Calculated properties

Crystal; Symmetry; Functional; Remark; Result; expt.
BaTiO3; P-1; HSE; -; "theoretical least direct gap 5.87 eV; theoretical band gap with spin-orbit coupling 5.84 eV; density 4.35 g/cm³; energy above competing phases 27 meV/atom"; "BaTiO3 (perovskite type): density 6.039 g/cm³ (X-ray cell volume); BaTiO3 (perovskite): band gap 3.4 eV (thermal gap (electron-hole ionisation enthalpy), extrapolated to 0 K); BaTiO3 (tetragonal, P4mm): smallest direct gap 3.05 eV (single crystal, 298 K, from k^2 extrapolation, optical absorption edge)"
orthorhombic Sm2BiSbO7; No. 20; HSE; 4f levels left out; theoretical least direct gap 3.99 eV; -
cubic Li3NbS4; No. 217; HSE; -; "theoretical least direct gap 2.24 eV; theoretical band gap with spin-orbit coupling 2.20 eV"; -
tetragonal Li2BaTiSe4; No. 121; HSE; -; "theoretical least direct gap 2.53 eV; theoretical band gap with spin-orbit coupling 2.51 eV"; -
tetragonal Na4Mg2SiAs4; No. 121; r²SCAN; -; theoretical least direct gap 1.75 eV; -
HgZnGeS4; I-4; HSE06+D3; -; "theoretical least direct gap 2.92 eV; theoretical band gap with spin-orbit coupling 2.89 eV; density 4.99 g/cm³; energy above competing phases 9 meV/atom"; -
tetragonal NaSr4SiS4; No. 111; HSE; -; "theoretical least direct gap 1.10 eV; theoretical band gap with spin-orbit coupling 0.70 eV"; -
monoclinic GeSi2O6; No. 15; HSE; -; theoretical least direct gap 6.85 eV; -
monoclinic TiO2; No. 12; HSE; -; theoretical least direct gap 4.29 eV; TiO2 (anatase, I41/amd): smallest direct gap 3.5 eV
orthorhombic Li2PbTeO6; No. 34; HSE; -; theoretical least direct gap 3.18 eV; -
triclinic Ca8In2O11; No. 2; HSE; -; theoretical least direct gap 4.81 eV; -
orthorhombic Li7BiSe2; No. 71; HSE; -; "theoretical least direct gap 1.52 eV; theoretical band gap with spin-orbit coupling 1.39 eV"; -
trigonal Li3BiZn2O6; No. 151; HSE; -; theoretical least direct gap 3.19 eV; -
rhombohedral SrThO3; No. 161; HSE; -; theoretical least direct gap 5.22 eV; -
trigonal Cu2MgI4; No. 164; HSE; -; "theoretical least direct gap 3.26 eV; theoretical band gap with spin-orbit coupling 2.79 eV"; -
orthorhombic Al2Te3; No. 36; HSE; -; "theoretical least direct gap 2.55 eV; theoretical band gap with spin-orbit coupling 2.08 eV"; "Al2Te3 (phase not stated): band gap 2.5 eV; Al2Te3 (wurtzite, P63mc): optical gap 2.2 eV (300 K)"
Bi13O20; P23; HSE; -; theoretical least direct gap 1.68 eV; -
tetragonal Ba4PdSe5; No. 87; HSE; -; "theoretical least direct gap 0.94 eV; density 5.31 g/cm³"; -
hexagonal Si3N4; No. 175; HSE; -; theoretical least direct gap 4.90 eV; Si3N4 (c (cubic), Fd-3m): band gap 4.8 eV
Cs2MgSiS4; C2/c; HSE; -; "theoretical least direct gap 3.65 eV; density 3.12 g/cm³; energy above competing phases 64 meV/atom"; -
tetragonal KCuSe2; No. 127; HSE; -; "theoretical least direct gap 1.47 eV; theoretical band gap with spin-orbit coupling 0.94 eV"; -
monoclinic CuZn2AlS4; No. 7; HSE; -; theoretical least direct gap 3.11 eV; -
Hf2O3Te; Pca21; HSE; -; theoretical least direct gap 1.96 eV; -
triclinic Sc2Nb2F13; No. 2; HSE; -; theoretical least direct gap 0.68 eV; -
Cd4(SH)S3Cl; P21/m; HSE; -; "theoretical least direct gap 2.60 eV; theoretical band gap with spin-orbit coupling 2.59 eV"; -
monoclinic Cu2HgSnTe2S2; No. 5; HSE; -; "theoretical least direct gap 0.56 eV; theoretical band gap with spin-orbit coupling 0.47 eV"; -
NiTiW3O12; R-3; HSE; -; "theoretical least direct gap 4.07 eV; density 4.69 g/cm³; energy above competing phases 19 meV/atom"; -
trigonal Mg2Ga4O2S5Cl2; No. 156; HSE; -; theoretical least direct gap 2.45 eV; -
monoclinic Tl2WO4; No. 12; HSE; -; theoretical least direct gap 4.39 eV; -
MgAl2Se4; R-3m; optB86b-vdW; -; theoretical least direct gap 1.08 eV; -
rhombohedral Be6HgH12; No. 148; r²SCAN; -; theoretical least direct gap 4.43 eV; -
orthorhombic Zn(OH)F; No. 62; r2SCAN+rVV10; -; theoretical least direct gap 3.60 eV; -